{"compound": "wurtzite AlN", "space_group": "P63mc", "system": "Ca on Al's site next to Ge on Al's site, charge -1, spin 1/2, about C1 symmetry, nucleus: Al with 4 N at 1.81 to 1.92 Å, 3.28 Å from the atom with the most spin", "method": "r2SCAN on HSE06 geometries", "remark": "this charge is never the stable one; the isotropic part lacks core polarization", "isotropic component of the aluminum-27 hyperfine interaction [MHz]": 16.2, "²⁷Al dipolar hyperfine coupling b (A_∥ = a_iso + 2b) [MHz]": 1.64}